According to rev-vdW-DF2, CHCHCHCO adsorbed on Ru(0001) has a net Bader charge on the adsorbate of -0.99 e, a work function change on adsorption (one adsorbate per 1.02 nm²) of -0.38 eV and a highest harmonic wavenumber of the adsorbate of 3060 cm-1.